We ran PBEsol on HSE06 geometries on the O self-interstitial paired with Si incorporated on the Zr sublattice (Oᵢ–Si(Zr)) in monoclinic O₂Zr (charge +1, spin 1/2, about C1 symmetry, nucleus: Zr with 7 O at 2.06 to 2.25 Å, 3.01 Å from the atom with the most spin) (remark: the isotropic part is numerically unsure by about 3 MHz; the isotropic part lacks core polarization) and found that its isotropic ⁹¹Zr hyperfine coupling a is -6.46 MHz.
When interstitial H paired with Y incorporated on the Zr sublattice (Hᵢ–Y(Zr)) in ordered Hf₀.₅Zr₀.₅O₂ (Pc) (polar orthorhombic phase, Hf and Zr in alternate (001) planes, charge -1, spin 1/2, about C1 symmetry, nucleus: Zr with 7 O at 2.05 to 2.25 Å, 3.53 Å from the atom with the most spin) is calculated with PBEsol on HSE06 geometries (remark: hardly checked against measurements for such a metal; this charge is never the stable one; much of the isotropic part may be the PAW potential's error; the isotropic part is numerically unsure by about 3 MHz; the orbital term is left out, and may be large; the isotropic part lacks core polarization), the isotropic ⁹¹Zr hyperfine coupling a is -10.5 MHz.